Calculated properties

With r2SCAN ΔSCF on HSE06 geometries, we obtain for an In atom (bonded to 5 O at 2.09 to 2.21 Å; 2.5 Å from the defect's centre; 3.7 Å into the amorphous InGaZnO4 from the interface) at interstitial H (charge +1; 5.8 Å into the amorphous InGaZnO4 from the interface) in a stack of amorphous HfO2 film on amorphous InGaZnO4 (remark: atoms' shifts narrowly missed their lab check; one small model of the interface; includes a wider rearrangement of the stack) a core-level In 3d binding-energy shift (relative to the same atom without the defect) of 0.36 eV.